CaScAu4Al2 (R-3m), neutral Va_Au (10-fold site), 32-site supercell, all Δμ = 0 relative to the elemental phases | r2SCAN | E_f: 0.7 eV
HfTi3O8 (Cm), neutral Ti vacancy (site 1 of 3), 36-atom cell, from the pure elements | r2SCAN | E_f: 16.6 eV
Ba8RhPt3 (R-3m), neutral Va_Ba (next to 2 Pt and 1 Rh), 24-site supercell, all Δμ = 0 relative to the elemental phases | PBEsol | E_f: 2.7 eV
Sc4Ni5Zn (P4/mmm), neutral Va_Zn, 40-site supercell, all Δμ = 0 relative to the elemental phases | r2SCAN | E_f: 1.8 eV